Simulation summary

Crystal & Symmetry & System & Functional & Result \\
\hline
tetragonal AgPd8 & I4/mmm, No. 139 & - & HSE12s & electronic density of states near the Fermi level (within about 0.4 eV) 0.940 states/eV per atom \\
La2W4SiGe3C2 & I4mm & -0.8% uniaxial strain along [110] & HSE06 hybrid DFT & electronic density of states near the Fermi level (within about 0.4 eV) 0.296 states/eV per atom; elastic strain energy 1.318 meV per atom; uniaxial stress (tension positive) -3.275 GPa \\
orthorhombic ordered ZrTaSi0.25Ge0.75 & Amm2, No. 38 & - & rMS-RPBEl & electronic density of states near the Fermi level (within about 0.4 eV) 0.495 states/eV per atom \\
monoclinic TiTeS & Cm, No. 8 & - & DFT-LDA & electronic density of states near the Fermi level (within about 0.4 eV) 0.716 states/eV per atom \\
ZrTi3Se8 & R-3m & - & DFT-LDA & electronic density of states near the Fermi level (within about 0.4 eV) 0.307 states/eV per atom \\
rhombohedral Pb4GeCSn2 & R3m, No. 160 & - & DFT (PBEsol) & electronic density of states near the Fermi level (within about 0.4 eV) 0.357 states/eV per atom; highest Gamma-point phonon wavenumber of the calculated cell 589.6 cm^-1 \\
monoclinic CrNb2CN2 & Pm, No. 6 & - & AM05 & electronic density of states near the Fermi level (within about 0.4 eV) 0.368 states/eV per atom \\
Nb3Fe3Ni3In2Ga & Imm2 & - & r2SCAN meta-GGA & electronic density of states near the Fermi level (within about 0.4 eV) 0.519 states/eV per atom; spin polarization ratio near the Fermi energy -9.71 %; highest Gamma-point phonon wavenumber of the calculated cell 241.3 cm^-1; highest spin moment of any atom 1.804 Bohr magnetons; mixing enthalpy with respect to F-43m NbFeNiGa and F-43m NbFeNiIn 6.899 meV per atom \\
orthorhombic Pd2B & Pnnm, No. 58 & - & r2SCAN-L & electronic density of states near the Fermi level (within about 0.4 eV) 0.274 states/eV per atom \\
monoclinic Ni8PtPdCo2 & C2/m, No. 12 & - & PBEsol+SOC & electronic density of states near the Fermi level (within about 0.4 eV) 1.431 states/eV per atom; highest spin moment of any atom 1.804 Bohr magnetons; largest absolute orbital contribution to an atom's magnetic moment 0.096 Bohr magnetons \\
tetragonal PdNiCo4Y6 & I4/mmm, No. 139 & uniaxial [100] strain of +1.2% & HISS & electronic density of states near the Fermi level (within about 0.4 eV) 0.454 states/eV per atom; spin polarization ratio near the Fermi energy 15.00 %; highest spin moment of any atom 1.632 Bohr magnetons; elastic strain energy 1.203 meV per atom; uniaxial stress (tension positive) 1.379 GPa \\
monoclinic Nb3TaPN3 & Cm, No. 8 & - & DFT (PBEsol) & electronic density of states near the Fermi level (within about 0.4 eV) 0.133 states/eV per atom; highest Gamma-point phonon wavenumber of the calculated cell 547.3 cm^-1; mixing enthalpy with respect to Cm TaNb3P4 and Cm TaNb3N4 186.4 meV per atom \\
BaAlSb2O8 & P-3m1 & - & DFT-LDA & electronic density of states near the Fermi level (within about 0.4 eV) 0.778 states/eV per atom \\
tetragonal Os2LaSi2 & I4/mmm, No. 139 & - & LDA+U+SOC & electronic density of states near the Fermi level (within about 0.4 eV) 0.544 states/eV per atom \\
hexagonal MoTa2N3 & P-62c, No. 190 & - & OFR2 & electronic density of states near the Fermi level (within about 0.4 eV) 0.388 states/eV per atom \\
tetragonal AgSrF4 & I4/mcm, No. 140 & - & r2SCAN meta-GGA & electronic density of states near the Fermi level (within about 0.4 eV) 0.452 states/eV per atom \\
monoclinic Nb2TaMg3N6 & C2/m, No. 12 & - & rev-vdW-DF2 & electronic density of states near the Fermi level (within about 0.4 eV) 0.336 states/eV per atom \\
monoclinic Au9Pt2Ni & C2/m, No. 12 & (001) biaxial strain, ε = +1.5% & HSE06 hybrid DFT & electronic density of states near the Fermi level (within about 0.4 eV) 0.360 states/eV per atom; elastic strain energy 4.314 meV per atom; average in-plane stress (σ_xx + σ_yy)/2 (tensile > 0) 2.504 GPa \\
monoclinic AgS & C2/m, No. 12 & - & r2SCAN-L & electronic density of states near the Fermi level (within about 0.4 eV) 0.400 states/eV per atom \\
tetragonal Pt4VHf3 & I4mm, No. 107 & - & DFT (PBEsol) & electronic density of states near the Fermi level (within about 0.4 eV) 0.849 states/eV per atom; highest Gamma-point phonon wavenumber of the calculated cell 232.5 cm^-1 \\
Ta2AgBr12 & P-1 & - & HSE12 & electronic density of states near the Fermi level (within about 0.4 eV) 0.194 states/eV per atom \\
tetragonal Cu2NiCoRu2Ti6 & I4mm, No. 107 & - & DFT (PBEsol) & electronic density of states near the Fermi level (within about 0.4 eV) 0.956 states/eV per atom; Voigt–Reuss–Hill shear modulus 60.54 GPa; modulus of elasticity (Hill average) 163.6 GPa; highest Gamma-point phonon wavenumber of the calculated cell 302.5 cm^-1; Poisson's ratio (Hill) 0.351; polycrystalline longitudinal elastic wave velocity v_l 5.961 km/s \\
Hf3Ti3MoW2Cu3 & Imm2 & - & HSE06 hybrid DFT & electronic density of states near the Fermi level (within about 0.4 eV) 0.585 states/eV per atom; mixing enthalpy with respect to F-43m HfTiMoCu and F-43m HfTiWCu -1.438 meV per atom \\
orthorhombic ordered Hf0.5Zr0.5Ir2Ga & Cmmm, No. 65 & - & OFR2 & electronic density of states near the Fermi level (within about 0.4 eV) 0.242 states/eV per atom; mixing enthalpy with respect to I4/mmm HfIr2Ga and I4/mmm ZrIr2Ga 0.469 meV per atom \\
δ-WN & P-6m2, No. 187 & - & vdW-DF-cx & electronic density of states near the Fermi level (within about 0.4 eV) 0.534 states/eV per atom \\
orthorhombic Ti3W6AlTa2 & Imm2, No. 44 & - & r2SCAN meta-GGA & electronic density of states near the Fermi level (within about 0.4 eV) 0.888 states/eV per atom; highest Gamma-point phonon wavenumber of the calculated cell 309.2 cm^-1; mixing enthalpy with respect to Imm2 TaW2Ti and Imm2 AlW2Ti 28.96 meV per atom \\
La3Y3Bi3Te2Se & Cm & at 2 GPa & DFT-LDA & electronic density of states near the Fermi level (within about 0.4 eV) 0.484 states/eV per atom \\
orthorhombic Ni3Zr & Fmmm, No. 69 & - & DFT (PBEsol) & electronic density of states near the Fermi level (within about 0.4 eV) 0.891 states/eV per atom; highest Gamma-point phonon wavenumber of the calculated cell 251.4 cm^-1 \\
CsCl-type AgMg & - & - & DFT (PBEsol) & electronic density of states near the Fermi level (within about 0.4 eV) 0.292 states/eV per atom; highest Gamma-point phonon wavenumber of the calculated cell 255.8 cm^-1 \\
tetragonal W2Pb3N6 & I4/mmm, No. 139 & - & r2SCAN meta-GGA & electronic density of states near the Fermi level (within about 0.4 eV) 0.085 states/eV per atom; stiffness matrix element C11 140.7 GPa; stiffness matrix element C12 155.3 GPa; stiffness matrix element C13 43.50 GPa; stiffness matrix element C33 110.8 GPa; stiffness matrix element C44 -2.32 GPa \\
tetragonal ZnPtRhV & I-4m2, No. 119 & - & r2SCAN meta-GGA & electronic density of states near the Fermi level (within about 0.4 eV) 0.590 states/eV per atom; spin polarization ratio near the Fermi energy 36.88 %; highest Gamma-point phonon wavenumber of the calculated cell 266.3 cm^-1; highest spin moment of any atom 0.962 Bohr magnetons \\
rhombohedral Al8Zr3Y & R3m, No. 160 & - & SOGGA & electronic density of states near the Fermi level (within about 0.4 eV) 0.404 states/eV per atom \\